Computed values

| Compound | Space group | System | Theory | Remark | Result |
|---|---|---|---|---|---|
| monoclinic HfO2 | - | C–Sc defect pair (C_O–Sc_Hf), lowest formation energy configuration for each q | DD-r2SCAN | the spin is unsure; the supercell may bias an open shell's anisotropy; not checked against measurements | biaxial strain coefficient of the formation energy ((001) plane, tensile strain positive) in charge state +1, Fermi energy at the valence-band maximum 18 meV/%; first derivative of the defect formation energy with respect to tensile strain, [100] uniaxial stress, q = +1, Fermi level pinned at the top of the valence band -18 meV/% |
| alpha-Al2O3 | R-3c | C on O's site next to Ge on Al's site, in its lowest form at each charge | DFT-r2SCAN | the supercell may bias an open shell's anisotropy; not checked against measurements | biaxial strain coefficient of the formation energy ((001) plane, tensile strain positive) in charge state +1, Fermi energy at the valence-band maximum -80 meV/%; minimum ∂E_form/∂ε over orientations, uniaxial tension along [100] with lateral relaxation, charge state +1, Fermi level at E_v -40 meV/%; strain coefficient of the formation energy (tension positive) for uniaxial loading along [100] with free lateral relaxation, most positive over orientations, charge +1, Fermi level at E_V -14 meV/% |
| bixbyite In2O3 | - | Mg–Mo defect pair (Mg_In–Mo_In), lowest formation energy configuration for each q | DD-r2SCAN | the supercell may bias an open shell's anisotropy; not checked against measurements | lower bound over defect orientations of the formation energy change per unit tensile biaxial strain in the (001) plane, charge +1, Fermi level at VBM 58 meV/%; largest (most positive) strain derivative of the formation energy among defect orientations, (001) biaxial tension, charge state +1, Fermi level at the valence band maximum 108 meV/%; minimum ∂E_form/∂ε over orientations, uniaxial tension along [110] with lateral relaxation, charge state +1, Fermi level at E_v 8 meV/%; strain coefficient of the formation energy (tension positive) for uniaxial loading along [110] with free lateral relaxation, most positive over orientations, charge +1, Fermi level at E_V 39 meV/% |